First-principles data

[ωB97M-V/SMD//B3LYP-D4] aqueous oxidation of the Si-H bond of Si-H on the dimer of a nine-atom cage cut from Si(100) and capped with H (a cluster model of silicon) by HO2⁻, reactants plus 3 explicit H2O, etchant conc. 1 M, multistep oxidative route (remark: this method missed its lab check; probably too high, as this functional overestimates saddles with a long O-O bond): ΔG(25 °C) for separated reactants → TS2 (Si–H and O–O cleavage with H–O formation and H transfer) = 88.0 kJ mol⁻¹
[r2SCAN-D4/SMD//B3LYP-D4] the aqueous cleavage of the Ge-O bond of GeCl2(OH)-OGeH3 (a cluster model of GeO2) by acid hydrolysis with H3O⁺, 3 further explicit waters, etchant at 1 mol/L, associative path (remark: this method missed its lab check; in ωB97M-V/SMD it lies below a neighboring minimum, so is no barrier from that side): ΔG of TS2 vs. separated reactants (H transfer, 25 °C) = 39.8 kJ mol⁻¹, Gibbs energy ΔG of transition state 3 (hydrogen transfer step) with respect to infinitely separated reactants at 25 °C = 38.6 kJ mol⁻¹
[LC-ωPBE-D3(BJ)/SMD//B3LYP-D4] Si-N bond breaking by H2O (H₃PO₄-assisted, aqueous, Si3N4 cluster model Si(OH)₃-NHSi(OH)₃), 3 additional explicit water molecules, 1 M etchant, associative mechanism (remark: this method missed its lab check; a structure keeps a stray imaginary mode): relative Gibbs energy of TS2 (Si-N cleavage and H transfer, 25 °C, separated reactants = 0) = 39.0 kJ mol⁻¹
[ωB97M-V/C-PCM//B3LYP-D4] aqueous Si-O scission with H₂SO₄ as the etching species (Si(OSiH₃)₂F-OSiH₃ cluster for SiO₂), microsolvated by 3 additional H2O, c(preassociated etchant) = 1 mol/L, associative path (remark: this method missed its lab check; in ωB97M-V/SMD it lies below a neighboring minimum, so is no barrier from that side): ΔG of TS2 vs. separated reactants (H transfer, 25 °C) = 56.7 kJ mol⁻¹, ΔG‡ for Si-O bond cleavage via TS3 measured from the separated reactants at 25 °C = 69.2 kJ mol⁻¹